orthorhombic La2CoNi9 [Immm, #71] was studied in DFT (r2SCAN), where its magnetic moment equals 0.39 μB/atom.